{"formula": "CoNi3Si2", "sg": "P-6m2", "xc": "rSCAN", "remark": "doubtful: it includes the strain energy of another functional's geometry", "E_f [eV/atom]": -0.42}